Calculated properties

Calculations on monoclinic Bi2MnF11 in #15 with r²SCAN+U yield a states at the Fermi level of 0.12 per eV per atom. Calculations on rhombohedral Zr2GeTe in #160 with r2SCAN yield a formation energy of -1.0 eV per atom.